DFT results

HISS predicts that Al<sub>2</sub>LaY (P4/mmm) has an elastic stiffness constant C<sub>33</sub> of 96.51 GPa, an elastic stiffness constant C<sub>44</sub> of 66.63 GPa and a Poisson's ratio (Voigt–Reuss–Hill average) of 0.215.